Calculated properties

Compound, Symmetry, System, Method, Remark, Substitutional energy [eV]
ordered WS0.25Te1.75, P3m1, "I-for-Te substitution (site 1 of 7), 1 in every 28 substituted", DFT (LDA), doubtful: it includes the strain energy of another functional's geometry, 0.44